Calculations on cubic boron monoarsenide (+1.8% shear strain between [110] and [001]) with GFN1-xTB (tight binding) yield an energy relative to the unstrained structure of 2.036 meV atom⁻¹ and a shear stress τ of 2.767 GPa.